Compound; Space group; Case; Theory; Result
ZrTi3C2; P-3m1; -; r2SCAN; "density 4.99 g/cm³; energy above competing phases 78 meV/atom; cohesive energy 6.50 eV/atom; states at Fermi level 0.55 per eV per atom"
ZrAsS; P4/nmm; (101) surface; r2SCAN+rVV10; surface energy 0.86 J/m²
brannerite-type MgV2O6; -; -; r2SCAN; "density 3.65 g/cm³; energy above competing phases 13 meV/atom; cohesive energy 5.78 eV/atom"
tetragonal V4Zn; I4/mmm; -; the RPA on formation and cohesion (on r2SCAN's orbitals); formation energy by the RPA 0.06 eV per atom
orthorhombic Ba3MoN4(010) slab; Pbca; -; r2SCAN; surface energy 0.64 J/m²
monoclinic KNa4Cl5; C2/m; -; TASK; theoretical excess of the least direct gap over the band gap in TASK 0.00 eV
tetragonal Ag2GaBO4; I-4; -; r2SCAN; bulk modulus 153 GPa
hexagonal Ta2MnFe3; P63/mmc; -; r2SCAN, Reuss's bound at 300 K; Reuss bulk modulus at 300 K by r2SCAN 175.4 GPa
monoclinic CaMn16O32; Pm; -; r2SCAN+U; "density 4.38 g/cm³; energy above competing phases 13 meV/atom"
ZrMnSi2; Immm; -; r2SCAN; "density 5.67 g/cm³; energy above competing phases 8 meV/atom; cohesive energy 5.21 eV/atom; states at Fermi level 0.36 per eV per atom"
trirutile CuTa2O6; -; -; r2SCAN; "density 8.47 g/cm³; energy above competing phases 43 meV/atom; cohesive energy 6.63 eV/atom"
cubic Fe7Al; Fm-3m; -; r2SCAN+DMFT at 600 K with a fixed double counting; "magnetic ions' share of the states at the poorer edge of the gap by DMFT, taken as 0 if there is no gap or a wide band sets it 0.00 %; mean lasting moment of the Fe atoms by DMFT 1.37 μB"